Calculated properties

1. O3 Sr1 Ta1 in No. 166: r2SCAN cell volume per atom 13.1 Å³ per atom
2. Si3CSn2 in Imm2, (100) surface, 11.2 Å film: PBEsol average distance from each atom to its closest neighbor 2.141 angstrom, film thickness measured between the outermost atomic centers 10.14 angstrom, shortest interatomic distance 1.821 angstrom
3. TaAs (tantalum monoarsenide) in No. 109, (110) slab, 6.1 Å film: PBE surface energy 1.85 J m⁻²
4. WReO6 in Cmmm, neutral O vacancy (site 2 of 6), 24-atom cell: r2SCAN mean outward relaxation of the nearest neighbours around the defect 0.166 angstrom, maximum atomic displacement in the host lattice 0.356 angstrom
5. Nb1 Pt2 Se6 in No. 164, Bi$_{Pt}$, 25% Bi: GFN1-xTB (tight binding) near-Fermi-level density of states (DOS, window half-width ≈ 0.4 eV) 0.864 states/eV per atom
6. Al6 Nb1 Ti1 in No. 65, V$_{Al}^{×}$ (site 2 of 3), 48-atom cell, from the pure elements: PBE defect formation energy 2.64 eV
7. ZrHfSe4 in I-4m2, (100) surface, 10.5 Å film: PBEsol conduction band minimum below the vacuum level 5.32 eV
8. PdSe2 in Pa-3: PBE near-Fermi-level density of states (DOS, window half-width ≈ 0.4 eV) 0.570 states/eV per atom
9. Ba1 O6 Sn1 Sr1 Ti1 in No. 82: r2SCAN (remark: doubtful: the cell and its end members may not have kept one structure) excess enthalpy over a mechanical mixture of I4/m Sr$_{2}$TiSnO$_{6}$ and I4/m Ba$_{2}$TiSnO$_{6}$ 9.905 meV/atom
10. anatase hafnium(IV) oxide in No. 141, (100) slab, 7.9 Å film: PBEsol surface energy 1.10 J m⁻²
11. In3Ga3Al2N8 in Pm: MACE-MPA-0 (machine-learned potential) excess enthalpy over a mechanical mixture of Pmc21 Ga$_{3}$AlN$_{4}$ and Pmc21 In$_{3}$AlN$_{4}$ 14.19 meV/atom
12. C1 Ge1 Si1 in No. 156, (11$\bar{2}$0) slab, 10.0 Å film: PBEsol E$_{vac}$ − E$_{VBM}$ 4.65 eV